DFT results

- KFeO2 (P3221): r2SCAN linear response, mean field Néel temperature in the mean-field approximation (linear response) 1607 K
- FeTlO2 (I-42d, no. 122): r2SCAN linear response, mean field Néel temperature in the mean-field approximation (linear response) 1560 K
- Fe4Nd3LaO12 (Pm, no. 6): r2SCAN linear response, mean field Néel temperature in the mean-field approximation (linear response) 877 K
- Fe2LiF6 (P42nm, no. 102): r2SCAN linear response, mean field Néel temperature in the mean-field approximation (linear response) 296 K
- NaNiH3 (Pm-3m): r2SCAN linear response, mean field Néel temperature in the mean-field approximation (linear response) 1049 K
- RuNiSe4 (P21/c, no. 14): r2SCAN linear response, mean field Néel temperature in the mean-field approximation (linear response) 239 K
- VO (C2/m, no. 12), transition: Néel: r2SCAN+U linear response Néel temperature in the mean-field approximation (linear response) 1303 K, Weiss temperature from linear-response exchange parameters -1636 K, magnon bandwidth from linear-response theory 323 meV, magnon velocity vm calculated by the linear-response method 92.0 km/s
- Fe2Sr3O5Cl2 (I4/mmm, no. 139): r2SCAN linear response, mean field Néel temperature in the mean-field approximation (linear response) 1212 K
- Fe4Ac3LaO12 (R-3c, no. 167): r2SCAN linear response, mean field Néel temperature in the mean-field approximation (linear response) 946 K
- Rb2CoPdF6 (P4/mmm), transition: Néel: PBE+U linear response, mean field Néel temperature in the mean-field approximation (linear response) 526 K
- CuFeSe2 (I-42d): r2SCAN linear response, mean field Néel temperature in the mean-field approximation (linear response) 1010 K
- NaRhF6 (I-4m2), transition: Néel: r2SCAN linear response Néel temperature in the mean-field approximation (linear response) 36 K, Weiss temperature from linear-response exchange parameters -39 K, magnon bandwidth from linear-response theory 10 meV, magnon velocity vm calculated by the linear-response method 4.6 km/s
- NaCrH4 (P21), transition: Néel: r2SCAN linear response, mean field Néel temperature in the mean-field approximation (linear response) 480 K
- KNiH3 (Pm-3m): r2SCAN linear response, mean field Néel temperature in the mean-field approximation (linear response) 1002 K
- CuFeO5As (C2/c, no. 15), transition: Néel: r2SCAN linear response Néel temperature in the mean-field approximation (linear response) 318 K, Weiss temperature from linear-response exchange parameters -252 K, magnon bandwidth from linear-response theory 133 meV, magnon velocity vm calculated by the linear-response method 21.4 km/s
- Mn4KAsS3 (Amm2, no. 38), transition: Néel: PBE+U linear response, mean field Néel temperature in the mean-field approximation (linear response) 1091 K
- MgVICl3 (P2/m): r2SCAN linear response, mean field Néel temperature in the mean-field approximation (linear response) 561 K
- Ir2HgO6 (C2/m, no. 12): r2SCAN linear response, mean field Néel temperature in the mean-field approximation (linear response) 544 K
- BaSrTc2O6 (Fm-3m), transition: Néel: r2SCAN linear response Néel temperature in the mean-field approximation (linear response) 1218 K, Weiss temperature from linear-response exchange parameters -1068 K, magnon bandwidth from linear-response theory 259 meV, magnon velocity vm calculated by the linear-response method 90.5 km/s
- NdFeN2 (P3121): r2SCAN linear response, mean field Néel temperature in the mean-field approximation (linear response) 2445 K
- Na2CoS2 (P-4m2): r2SCAN linear response, mean field Néel temperature in the mean-field approximation (linear response) 310 K
- Fe2SmBaO5 (P4/mmm, no. 123): r2SCAN linear response, mean field Néel temperature in the mean-field approximation (linear response) 863 K
- Sr3Fe2O4Cl2 (I4/mmm): r2SCAN linear response, mean field Néel temperature in the mean-field approximation (linear response) 691 K
- LiFeSe2 (I-42d): r2SCAN linear response, mean field Néel temperature in the mean-field approximation (linear response) 1283 K